DFT results

r2SCAN+rVV10 gives La2SbTe (R-3m) a magnetic moment of 0.00 μB/atom.